Calculated properties

compound, symmetry, case, method, remark, result
baddeleyite (ZrO2), -, "complex of Zr-site La and Zr-site Ge, charge 0, spin 1/2, about C1 symmetry, nucleus: O with 3 Zr at 2.05 to 2.17 Å, 2.7 Å from the atom with the most spin", DD-PBE0 on HSE06 geometries, "a lower, rearranged state exists", ¹⁷O Fermi contact term -2.95 MHz; anisotropic part b of the ¹⁷O hyperfine interaction (A∥ = a_iso + 2b) -3.38 MHz; electric quadrupole interaction constant eQV_zz/h of O-17 -0.60 MHz; atomic spin population (Voronoi partitioning) 0.018 electrons
ZrSiO4, I41/amd, "Zr vacancy, charge -1, spin 1/2, about C1 symmetry, nucleus: O with 1 Si at 1.63 Å and 2 Zr at 2.13 to 2.34 Å, 2.76 Å from the atom with the most spin", DD-PBE0 on HSE06 geometries, this charge is never the stable one; the state is in doubt, ¹⁷O Fermi contact term -6.28 MHz; anisotropic part b of the ¹⁷O hyperfine interaction (A∥ = a_iso + 2b) -5.41 MHz; atomic spin population (Voronoi partitioning) 0.028 electrons
HfZrO4, Pc, "Al on Hf's site next to Y on Zr's site, polar orthorhombic phase, Hf and Zr in alternate (001) planes, charge -1, spin 1/2, about C1 symmetry, nucleus: O with 1 Al at 1.98 Å, 1 Hf at 2.05 Å and 1 Zr at 2.21 Å, 2.47 Å from the atom with the most spin", DD-PBE0 on HSE06 geometries, this charge is never the stable one, ¹⁷O Fermi contact term -22.8 MHz; anisotropic part b of the ¹⁷O hyperfine interaction (A∥ = a_iso + 2b) -19.7 MHz; electric quadrupole interaction constant eQV_zz/h of O-17 -1.50 MHz; atomic spin population (Voronoi partitioning) 0.117 electrons
hexagonal GeO2, -, "complex of the H interstitial and O-site N, charge +1, spin 1/2, about C1 symmetry, nucleus: O with 2 Ge at 1.74 to 1.75 Å, 3.28 Å from the atom with the most spin", r²SCAN on HSE06 geometries, in a test radical the isotropic part was over 25% off the all-electron value, ¹⁷O Fermi contact term -2.43 MHz; anisotropic part b of the ¹⁷O hyperfine interaction (A∥ = a_iso + 2b) -1.44 MHz